First-principles data

Within PBEsol, CsGaBr3 in P-1 (remark: doubtful) is found to have a lattice parameter a of 6.557 angstrom.
B82-AlZr2 in P63/mmc was studied in rev-vdW-DF2, where its calculated energy gap equals 0.00 eV. Experimentally, AlZr2 (phase not stated) has a band gap of 0 eV (metallic, no gap).
Within PET-OMat-S (machine-learned potential), calcium iron arsenide in P-3m1 (remark: not the ground state) is found to have a V/N of 18.8 Å^3/atom.
Within rMS-RPBEl, indium orthoniobate in Pnc2 (under biaxial strain of -1.2% in the (001) plane) is found to have a strain energy of 3.327 meV per atom and a mean in-plane stress σ∥ (positive = tensile) of -3.219 GPa.
Within AM05, Au5ZrSb in P4/mmm is found to have a density of states within about 0.2 eV of the Fermi energy of 0.531 states/eV per atom.
SnHgSeTe in P63mc was studied in vdW-DF (remark: without LO-TO splitting), where its top zone-centre optical mode equals 163 cm⁻¹.
Within PET-OMat-S (machine-learned potential), Ag2InGaTe4 in I-42m is found to have a V/N of 33.4 Å^3/atom.
Within r2SCAN, GaW2Si3 in P4mm is found to have a calculated energy gap of 0.00 eV.
Within HSE06, ordered Sr0.75Ca0.25O in Pm-3m is found to have a calculated Eg^dir of 4.862 eV.
AgNb2 in Fmmm was studied in HSE06 (remark: without LO-TO splitting), where its top zone-centre optical mode equals 233 cm⁻¹.
GaScAg2SSe3 in P1 was studied in PBE0, where its calculated energy gap equals 3.17 eV.
Within r2SCAN, CaMo2O4 in Cmcm is found to have an E_form of -2.13 eV per atom.
Within r2SCAN, ordered Zr3Mo0.5W1.5 in Amm2 is found to have a wavenumber of the lowest-lying optical phonon at the Brillouin zone centre (negative if imaginary) of 49.73 cm⁻¹.
Within r2SCAN, BiPbO2F in P21/m (ε_[001] = +0.75%, uniaxial) is found to have a lattice parameter a of 6.534 angstrom, a b lattice parameter of 3.848 angstrom, a c-axis length of 7.865 angstrom, a volumetric mass density of 8.504 g/cm3, a mean nearest-neighbor separation of 2.354 angstrom and a shortest bond length from O to its first coordination sphere of 2.263 angstrom.
Within vdW-DF3-opt2, Cs4TeSe in P4/mmm is found to have an E_form of -1.12 eV per atom.
RuPSe in P21/c (under biaxial strain of +1.5% in the (001) plane) was studied in PET-OMat-S (machine-learned potential), where its strain energy equals 8.720 meV per atom and its mean in-plane stress σ∥ (positive = tensile) equals 5.363 GPa.
Within vdW-DF-cx, ordered CdSiP0.5Sb0.5As in C2 is found to have a calculated energy gap of 0.51 eV.
Zn2Ag3Ca in Cmmm was studied in PET-OMAD-S (machine-learned potential), where its V/N equals 18.5 Å^3/atom.
Within PET-MAD-S 1.6 (machine-learned potential), vanadium aluminium carbide MAX phase (ε_[1-100] = +1.5%, uniaxial) is found to have a V/N of 11.9 Å^3/atom.
Within r2SCAN, MoInO4F in C2/m (at 3 GPa) is found to have a lattice parameter a of 8.761 angstrom, a b lattice parameter of 7.051 angstrom, a c-axis length of 7.204 angstrom, a volumetric mass density of 4.688 g/cm3, a mean nearest-neighbor separation of 1.854 angstrom and a shortest bond length from Mo to its first coordination sphere of 1.755 angstrom.
ordered Mg0.8Zn0.2S in R3m was studied in SevenNet-l3i5+D3(BJ) (machine-learned potential), where its shear modulus (VRH average) equals 19.90 GPa, its E_Hill equals 54.02 GPa, its C11 equals 95.05 GPa, its C12 equals 49.06 GPa, its C13 equals 44.42 GPa and its C33 equals 102.9 GPa.
Within r2SCAN, CuGdO2 in P63/mmc (under biaxial strain of -3% in the (0001) plane) is found to have a calculated energy gap of 2.88 eV.
Within PBEsol, Pd3Pt in P-6m2 is found to have a V/N of 14.7 Å^3/atom.
Within HSE06, Pd3V in Pm-3m (ε_[111] = +1.5%, uniaxial) (remark: not the ground state; doubtful; without LO-TO splitting) is found to have a top zone-centre optical mode of 203 cm⁻¹.